Calculated properties

r2SCAN+rVV10 predicts that Y4SbSe3 (I4/mmm) has an electrons per atom (filled shells, Y 4d) of 2.1, an electrons per atom (filled shells, Sb 5s) of 1.4, a band centre from the Fermi level (filled shells, Sb 5s) of -10.42 eV, an electrons per atom (filled shells, Sb 5p) of 3.9, a band centre from the Fermi level (filled shells, Sb 5p) of -3.37 eV and an electrons per atom (filled shells, Se 4p) of 4.6.
DFT-HSE06 predicts that YCmSe3 (Cmcm) has a computed least direct gap of 1.20 eV and a computed band gap with spin-orbit coupling of 1.14 eV.
r2SCAN+rVV10 predicts that La6AuAs5 (C2/m) (remark: metallic, and in good metals electrons carry most of the heat) has a bulk over shear modulus of 1.97, a longitudinal sound speed of 4.20 km/s, a transverse sound speed of 2.31 km/s, a mean sound speed of 2.58 km/s, a Debye temperature of 248 K and a minimum lattice thermal conductivity of 0.52 W/(m K).
r2SCAN+rVV10 predicts that RbSrPS4 (P21/m) has a mean Bader basin volume (Rb) of 28.2 Å³, a mean Bader basin volume (Sr) of 18.7 Å³, a mean Bader basin volume (P) of 9.9 Å³ and a mean Bader basin volume (S) of 32.2 Å³.
DFT-r2SCAN gives Sr3InGaSn2 (Imm2) an elastic constant (C11) of 89.6 GPa, an elastic constant (C12) of 16.5 GPa, an elastic constant (C13) of 21.4 GPa, an elastic constant (C22) of 63.8 GPa, an elastic constant (C23) of 17.2 GPa and an elastic constant (C33) of 82.4 GPa.
r2SCAN+U shifted to the HSE06 gap gives Mn2PtO6 (P321) a refractive index at 589 nm (across c) of 4.07 and a refractive index at 589 nm (along c) of 3.87.
r2SCAN+U+rVV10 predicts that TlBiMnBr6 (P-31c) has an electron mass (in the ab plane) of 0.97 m_e and an electron mass (along c) of 1.2 m_e.
r2SCAN+rVV10 predicts that NaTlTiCl6 (P312) has a mean Bader basin volume (Na) of 9.0 Å³, a mean Bader basin volume (Tl) of 32.0 Å³, a mean Bader basin volume (Ti) of 8.3 Å³ and a mean Bader basin volume (Cl) of 32.6 Å³.
DFT-r2SCAN gives LaSc(PO4)2 (P-3m1) a formation energy of -3.2 eV per atom.
r2SCAN with spin–orbit coupling predicts that CsClF4 (I4/mcm) has a valence spin splitting of 0.00 meV, a valence spin splitting coefficient α of 0.00 eV Å, a conduction spin splitting of 0.00 meV and a conduction spin splitting coefficient α of 0.00 eV Å.
r2SCAN+rVV10 gives Tl2TcBr5Cl (I4mm) a mean field temperature of 34 K, a Curie Weiss temperature of -98 K, a magnon bandwidth of 11 meV, a fastest magnon speed of 8.6 km/s and a slowest magnon speed of 1.0 km/s.
r2SCAN+rVV10 shifted to the HSE06 gap predicts that Li2PbGeTe4 (Cm) has a refractive index at long wavelengths of 3.12, an electronic permittivity of 9.72, a refractive index at 589 nm of 4.07, a birefringence at long wavelengths of 0.198, a birefringence at 589 nm of 0.499 and an onset of direct absorption at 1 per μm of 1.64 eV.
DFT-r2SCAN predicts that Sr3Y(BO3)3 (R-3) has a mean Bader charge (Sr) of 1.66 e, a mean Bader charge (Y) of 2.28 e, a mean Bader charge (B) of 2.39 e and a mean Bader charge (O) of -1.60 e.
DFT-r2SCAN gives ZrRuPtZn (F-43m) a mean Bader charge (Zr) of 1.75 e, a mean Bader charge (Ru) of -0.71 e, a mean Bader charge (Pt) of -1.38 e and a mean Bader charge (Zn) of 0.35 e.
r2SCAN+rVV10 predicts that Cs3In2Cl9 (R-3c) has a gap slope with pressure of 11.6 meV/GPa, a computed gap slope with log volume of -0.21 eV, a computed least direct gap slope with log volume of -0.21 eV and a hydrostatic bulk modulus of 18.1 GPa.
r2SCAN+rVV10 gives WO(P2O7) (C2/m) an elastic constant (C11) of 34.7 GPa, an elastic constant (C12) of 24.6 GPa, an elastic constant (C13) of 30.9 GPa, an elastic constant (C22) of 269 GPa, an elastic constant (C23) of 113 GPa and an elastic constant (C33) of 274 GPa.